Within r2SCAN+D3(BJ)-ATM, triclinic HgTlAlSeTe3 (P1, no. 1) is found to have a cell volume per atom of 32.4 A^3/atom.
Within r2SCAN, tetragonal Mg3HfPd4 (P4/mmm, no. 123) is found to have a cell volume per atom of 16.5 A^3/atom.
Within r2SCAN, rhombohedral MgMn2Zn4O7 (R3m, no. 160) (remark: not the ground state) is found to have a total magnetic moment per atom of 0.71 μ_B/atom.
rhombohedral InFeNAs (R3m, no. 160) was studied in PBEsol, where its total magnetic moment per atom equals 0.26 μ_B/atom.
monoclinic Ca2CdBr6 (C2/m, no. 12) was studied in r2SCAN+D3(BJ), where its enthalpy of formation equals -2.08 eV per atom.
Within r2SCAN, tetragonal Cu4InAu3Sn4 (I-42m, no. 121) (remark: doubtful) is found to have a mixing energy relative to CuInSn and CuAuSn in the P42/mmc structure of -2.633 meV/atom.
SrMg5N2Sb2 (I4/mmm) was studied in MGGAC, where its electron effective mass equals 0.17 m₀.
monoclinic Ag3SbS2Te2 (C2, no. 5) was studied in PBEsol, where its cell volume per atom equals 26.9 A^3/atom.
MgAgInSe3 (Cm) was studied in MACE-MPA-0 (machine-learned potential), where its K_0 equals 42 GPa.
Within PBEsol, tetragonal ordered TiIn0.2Al0.8 (P4/mmm, no. 123) is found to have a cell volume per atom of 16.3 A^3/atom.
trigonal Ca2H3Cl (P-3m1, no. 164) was studied in DD-RSH-CAM, where its theoretical band gap E_g equals 3.49 eV.
Within r2SCAN, trigonal Ga3Al3P4As2 (P3m1, no. 156) is found to have a m_h* (harmonic average over directions) of 0.281 m₀.
Within HSE06, monoclinic ordered Sc0.5Al0.5N (C2/m, no. 12) is found to have a theoretical smallest direct gap of 3.539 eV.
Within HSE06, tetragonal ordered Cd0.8Zn0.2O (I4, no. 79) is found to have an enthalpy of formation of -1.09 eV per atom.
TiMo3N4 (P-3m1) was studied in PBEsol, where its minimum optical phonon frequency ω_min at the Γ point (imaginary modes negative) equals 136.6 cm^-1, its basal-plane ρ_e-ph at 300 K equals 20.57 micro-ohm cm, its c-axis ρ_e-ph at 300 K equals 51.08 micro-ohm cm, its λ equals 0.707 and its electron mean free path at 300 K equals 3.797 nm.
Within PBEsol, tetragonal KCuCl2 (I-42d, no. 122) is found to have an electron effective mass of 0.37 m₀.
YBiSbInO6 (R3) (at 2 GPa) was studied in r2SCAN, where its unit-cell parameter a equals 5.973 angstrom, its lattice constant c equals 14.93 angstrom, its theoretical density equals 6.810 g/cc, its average nearest-neighbor distance equals 2.111 angstrom and its mean distance between the yttrium site and the 6 closest atoms equals 2.264 angstrom.
Within rSCAN, tetragonal CsK2Au3 (P4/mmm, no. 123) (remark: doubtful: it includes the strain energy of another functional's geometry) is found to have an enthalpy of formation of -0.29 eV per atom.
CsNaZn2P2 (P-3m1) was studied in PBEsol (remark: doubtful), where its static dielectric constant ε_0 equals 14.7.
orthorhombic FeMnPt3Ni4 (Imm2, no. 44) was studied in PBEsol, where its average distance between Mn and its 12 nearest neighbours equals 2.606 angstrom.
trigonal Ta3NbMo2C6 (P3m1, no. 156) was studied in HISS, where its theoretical band gap E_g equals 0.00 eV.
Within HISS+SOC, orthorhombic CdZn3Se3Te (Pmm2, no. 25) (+1.2% uniaxial strain along [010]) is found to have a cell volume per atom of 25.6 A^3/atom.
orthorhombic CsBrF2 (Pnnm, no. 58) (+1% biaxial strain in the (010) plane) was studied in SevenNet-0 (machine-learned potential) (remark: doubtful: it relaxed to a cell whose proportions differ from the given one's by over 8%), where its strain-induced change in total energy equals 0.347 meV/atom and its direction-averaged in-plane stress σ_ip (positive for tension) equals 0.185 GPa.
rhombohedral InGa5BN7 (R3m, no. 160) was studied in HSE12s, where its theoretical band gap E_g equals 2.08 eV.